Task: estimate the r²SCAN+rVV10 result for Sr3Al2As4 in Pnnm.
Answer: mean electron effective mass 0.34 electron masses

Task: estimate the r2SCAN result for Ag5ScF8 in C2.
Answer: mean electron effective mass 0.54 electron masses